Calculated properties

otherwise H-covered Si(001)-2×1, band of the antisymmetric Ge-H stretch of GeH3 bonded to Si (4 modes per cell) at the reacting site after the step Ge2H6(g) → GeH3* + GeH3* (at the two atoms of one dimer (bare Si and bare Si)), 2.4 nm² cell by rev-vdW-DF2 (remark: the product may have lower forms) → intensity-weighted mean harmonic frequency 2063 cm^-1
alpha-quartz SiO2 (P3221), B on Si's site next to interstitial Na, charge +1, C1 symmetry, local vibrational mode: the 2nd highest of 4 by RPBE at r2SCAN's lattice (remark: its lab check passed, but had no case like this; may lie within the host's longitudinal optical band) → harmonic wavenumber ν̃ 1256 cm^-1